Calculated properties

WRu6Ir (P-6m2, hexagonal) by r2SCAN meta-GGA -> crystal density 14.74 g/cm^3, energy relative to competing phases 38 meV atom⁻¹, E_coh 6.69 eV atom⁻¹, density of states at the Fermi energy 0.52 per eV per atom
La4OsCI2 (P-3m1) by r2SCAN meta-GGA -> crystal density 7.04 g/cm^3, energy relative to competing phases 47 meV atom⁻¹, E_coh 5.09 eV atom⁻¹, density of states at the Fermi energy 0.47 per eV per atom
Pd3TeO6 (R-3, rhombohedral) by r2SCAN meta-GGA -> crystal density 7.61 g/cm^3, energy relative to competing phases 110 meV atom⁻¹, E_coh 3.78 eV atom⁻¹
VBO4 (P2/c) by r2SCAN+U -> crystal density 2.94 g/cm^3, energy relative to competing phases 10 meV atom⁻¹
BaRh2B2 (I4/mmm, tetragonal) by r2SCAN meta-GGA -> crystal density 6.93 g/cm^3, energy relative to competing phases -44 meV atom⁻¹, E_coh 5.64 eV atom⁻¹, density of states at the Fermi energy 0.22 per eV per atom
Mg4ZrN3 (R-3m, rhombohedral) by r2SCAN meta-GGA -> crystal density 3.33 g/cm^3, energy relative to competing phases 114 meV atom⁻¹, E_coh 4.34 eV atom⁻¹, density of states at the Fermi energy 0.14 per eV per atom
Li4IrN2 (P63/mmc, hexagonal) by r2SCAN meta-GGA -> crystal density 5.30 g/cm^3, E_coh 3.62 eV atom⁻¹, density of states at the Fermi energy 0.284 per eV per atom
MgCuAl4 (P4/mmm, tetragonal), spin-restricted by r2SCAN meta-GGA -> crystal density 3.43 g/cm^3, E_coh 3.39 eV atom⁻¹, density of states at the Fermi energy 0.337 per eV per atom